At the r2SCAN level, AgCs₂NbSe₄ (Fddd) shows a lattice thermal conductivity along a at 300 K by the Boltzmann equation in r2SCAN of 0.55 W/(m K), a lattice thermal conductivity along b at 300 K by the Boltzmann equation in r2SCAN of 0.25 W/(m K), a lattice thermal conductivity along c at 300 K by the Boltzmann equation in r2SCAN of 0.23 W/(m K), a free path beyond which half of the heat is carried at 300 K by the Boltzmann equation in r2SCAN of 4.9 nm, a mean lattice thermal conductivity with one isotope of each element at 300 K by the Boltzmann equation in r2SCAN of 0.34 W/(m K) and a share of the heat-carrying phonons' scattering that is by four-phonon collisions at 300 K by the Boltzmann equation in r2SCAN of 23.6 %. At the DD-r2SCANH level, Al$_{2}$(CN$_{2}$)$_{3}$ (No. 167) shows a calculated band gap of 5.47 eV.